First-principles data

With r2SCAN meta-GGA, we obtain for Na2Sr3ZrO6 (sodium strontium zirconium oxide) (C2/m, monoclinic) a distance to the convex hull of 70 meV per atom, a cohesive energy of 5.34 eV/atom and a mass density of 4.66 g/cc.

With r2SCAN meta-GGA, we obtain for Zn2Sb (zinc antimonide) (C2/m, monoclinic) a density of electronic states at ε_F of 0.32 per eV per atom.

Calculations on TlCdVF6 (thallium cadmium vanadium fluoride) (Imma, orthorhombic) with r2SCAN+U yield an E_form of -2.69 eV/atom.

With r2SCAN meta-GGA, we obtain for the La-Pt-Al compound La6Pt13Al4 (Im-3m, cubic) a G of 42.8 GPa, a tensile modulus of 116 GPa, a Poisson ratio of 0.36, a mass density of 12.5 g/cc, a modulus of hydrostatic compression of 137 GPa and a universal anisotropy factor A_U of 0.85.

Calculations on the Mg-Ir-Pt compound Mg5IrPt4 (P4/mmm, tetragonal) with r2SCAN meta-GGA yield a cell volume per atom of 15.3 A^3/atom.

Calculations on the Pt-Au-Zn compound Pt2Au3Zn4 (C2/m, monoclinic) with r2SCAN meta-GGA yield an unscreened Drude ħω_p of 7.00 eV, a lowest principal unscreened plasma frequency of 6.14 eV, a localised surface plasmon Q factor (−ε_1/ε_2) for 633 nm light of 0.92, a solar absorptance α_s (opaque) of 29 %, a luminous transmittance of a 10 nm thick film of 36 % and a width of the hyperbolic frequency range of 0.00 eV.

Calculations on NiAs-type CuSn with r2SCAN meta-GGA yield a d_NN(Cu–Cu) of 2.51 Å and a closest Cu–Sn contact distance of 2.70 Å.

With r2SCAN meta-GGA, we obtain for the V-W-Sn compound V12WSn3 (Pmmm, orthorhombic) a 3d orbital population per V atom (occupied states) of 4.0, an occupied V 3d band center relative to the Fermi level of -1.44 eV, a 5d orbital population per W atom (occupied states) of 5.1, an occupied W 5d band center relative to the Fermi level of -2.30 eV, a 5s orbital population per Sn atom (occupied states) of 1.3 and an occupied Sn 5s band center relative to the Fermi level of -8.56 eV.